First-principles data

| compound | symmetry | system | functional | remark | total magnetic moment per cell [Bohr magnetons] | maximum atom-resolved spin moment [Bohr magnetons] |
|---|---|---|---|---|---|---|
| monoclinic Ga2Te2BrI | Cm | neutral Br monovacancy, supercell of 36 atoms | rVV10 | - | 1 | 0.216 |
| tetragonal AgIn5Te8 | P-42m | As-for-Te substitution (next to 3 In), 1-in-16 replacement | DFT (LDA) | doubtful | 0.034 | 0.003 |